- RbTlCu2Cl4 in No. 23: r2SCAN+rVV10 electric field gradient (EFG) Vzz at rubidium nuclei 2.48 ×10²¹ V/m², Rb-site field-gradient asymmetry parameter 0.75, size of the Rb NMR quadrupolar coupling CQ 8.02 MHz, highest nuclear quadrupole resonance frequency of rubidium 4.37 MHz, electric field gradient (EFG) Vzz at thallium nuclei -4.52 ×10²¹ V/m², Tl-site field-gradient asymmetry parameter 0.26
- GdNiO2 in C2/m: r2SCAN+U me* (2° from [001]) 2.8 m₀, electron m* (∥ b) 3.1 m₀, mn* at 2° to the bc-plane normal 5.4 m₀
- La3Pd2Cu3 in No. 63: r2SCAN meta-GGA ratio of absorption cross-section to particle volume for a small sphere suspended in water at wavelengths of 400 to 700 nm 21 μm²/μm³, ratio of absorption cross-section to particle volume for a small sphere suspended in water at wavelengths of 700 to 1350 nm 5.6 μm²/μm³
- Tl2AgCuBr5 in No. 36: r2SCAN+U+rVV10 average Bader volume of Tl 28.0 Å3, average Bader volume of Ag 19.1 Å3, average Bader volume of Cu 14.5 Å3, average Bader volume of Br 31.7 Å3
- Ni2ZnAl2 in P4/mbm: r2SCAN meta-GGA shear modulus G 72.2 GPa, modulus of elasticity in tension 186 GPa, transverse contraction ratio 0.29, D_calc 6.18 g/cm3, bulk modulus 146 GPa, universal anisotropy 0.44
- Fe2Se3S in No. 6: r2SCAN meta-GGA elastic constant C46 -0.9 GPa
- CsLaCuF6 in No. 74: r2SCAN+U average Bader volume of Cs 35.5 Å3, average Bader volume of La 18.4 Å3, average Bader volume of Cu 9.8 Å3, average Bader volume of F 15.4 Å3
- Sc2IrIn8 in No. 123: r2SCAN meta-GGA (remark: metallic, and in good metals electrons carry most of the heat) K/G 2.66, P-wave velocity VP 3.76 km s⁻¹, shear wave velocity 1.88 km s⁻¹, Debye-averaged speed of sound 2.11 km s⁻¹, characteristic Debye temperature Θ 223 K, minimum phonon thermal conductivity 0.53 W/m·K
- TiTaPd4 in No. 123: r2SCAN meta-GGA L* 76, a* -1, CIE b* -3, CIELAB chroma C* 3
- KSb2O4(PO4) in No. 15: r2SCAN shifted to the HSE06 gap RI at 589 nm (vibration direction 19° from a) 1.73, RI at 589 nm (13° from the c axis) 1.74, nb(589 nm) 1.74
- Ba7H12At2 in No. 174: r2SCAN with spin–orbit coupling hole-band spin splitting 0.00 meV, energy separation of the spin-split conduction bands 1 meV
- NaCa2RuO6 in No. 14: r2SCAN meta-GGA V/N 12.2 A^3/atom